r²SCAN+rVV10 gives amorphous Si61Al15Mg13B11 oxynitride with 46% N (remark: a learned potential made the glass) an electronic dielectric constant of 3.06 and a static dielectric constant of 7.13.
r²SCAN+rVV10 gives amorphous Ta43Zr38Ti19 oxide (remark: a learned potential made the glass) a mean Born charge (O) of -2.54 e, a mean Born charge (Ta) of 6.17 e, a mean Born charge (Ti) of 4.94 e and a mean Born charge (Zr) of 5.46 e.